| Formula | Space group | Method | Result |
|---|---|---|---|
| monoclinic La$_{2}$O$_{2}$(SeO$_{4}$) | C2/c | r²SCAN | root-mean-square displacement of oxygen atoms along a at 298 K 0.106 Å; √⟨u_b²⟩ of O at 298 K 0.104 Å; r.m.s. amplitude of thermal vibration of O along the c-axis at T = 298 K 0.096 Å |
| orthorhombic Ti$_{3}$Se | Cmcm | r²SCAN | root-mean-square displacement of titanium atoms along a at 298 K 0.072 Å; √⟨u_b²⟩ of Ti at 298 K 0.069 Å; r.m.s. amplitude of thermal vibration of Ti along the c-axis at T = 298 K 0.077 Å; root-mean-square displacement of selenium atoms along a at 298 K 0.063 Å; √⟨u_b²⟩ of Se at 298 K 0.069 Å; r.m.s. amplitude of thermal vibration of Se along the c-axis at T = 298 K 0.067 Å |
| alpha-cesium antimony chloride | P-3m1 | r2SCAN+rVV10 | r.m.s. amplitude of thermal vibration of Cs along the c-axis at T = 298 K 0.195 Å; u$_{rms}$ of Cs perpendicular to c at 298 K 0.190 Å; r.m.s. amplitude of thermal vibration of Sb along the c-axis at T = 298 K 0.127 Å; u$_{rms}$ of Sb perpendicular to c at 298 K 0.140 Å; r.m.s. amplitude of thermal vibration of Cl along the c-axis at T = 298 K 0.198 Å; u$_{rms}$ of Cl perpendicular to c at 298 K 0.197 Å |
| monoclinic Li$_{2}$In$_{2}$SiS$_{6}$ | Cc | r²SCAN | root-mean-square displacement of lithium atoms along a at 298 K 0.169 Å; √⟨u_b²⟩ of Li at 298 K 0.177 Å; r.m.s. amplitude of thermal vibration of Li along the c-axis at T = 298 K 0.168 Å; root-mean-square displacement of indium atoms along a at 298 K 0.110 Å; √⟨u_b²⟩ of In at 298 K 0.130 Å; r.m.s. amplitude of thermal vibration of In along the c-axis at T = 298 K 0.106 Å |
| Ho₂PbS₄ | Pnma, No. 62 | r²SCAN | root-mean-square displacement of sulfur atoms along a at 298 K 0.099 Å; √⟨u_b²⟩ of S at 298 K 0.092 Å; r.m.s. amplitude of thermal vibration of S along the c-axis at T = 298 K 0.097 Å |
| Ti4TaN4 | I4/m | r²SCAN | r.m.s. amplitude of thermal vibration of Ti along the c-axis at T = 298 K 0.055 Å; u$_{rms}$ of Ti perpendicular to c at 298 K 0.056 Å; r.m.s. amplitude of thermal vibration of Ta along the c-axis at T = 298 K 0.057 Å; u$_{rms}$ of Ta perpendicular to c at 298 K 0.048 Å; r.m.s. amplitude of thermal vibration of N along the c-axis at T = 298 K 0.059 Å; u$_{rms}$ of N perpendicular to c at 298 K 0.057 Å |
| monoclinic CsAlF$_{4}$·2H$_{2}$O | C2/c | r²SCAN | root-mean-square displacement of cesium atoms along a at 298 K 0.150 Å; √⟨u_b²⟩ of Cs at 298 K 0.135 Å; r.m.s. amplitude of thermal vibration of Cs along the c-axis at T = 298 K 0.155 Å; root-mean-square displacement of aluminum atoms along a at 298 K 0.097 Å; √⟨u_b²⟩ of Al at 298 K 0.124 Å; r.m.s. amplitude of thermal vibration of Al along the c-axis at T = 298 K 0.107 Å |
| orthorhombic Sm$_{2}$SiO$_{4}$Se | Pbcm | r²SCAN | root-mean-square displacement of samarium atoms along a at 298 K 0.071 Å; √⟨u_b²⟩ of Sm at 298 K 0.071 Å; r.m.s. amplitude of thermal vibration of Sm along the c-axis at T = 298 K 0.083 Å; root-mean-square displacement of silicon atoms along a at 298 K 0.058 Å; √⟨u_b²⟩ of Si at 298 K 0.063 Å; r.m.s. amplitude of thermal vibration of Si along the c-axis at T = 298 K 0.062 Å |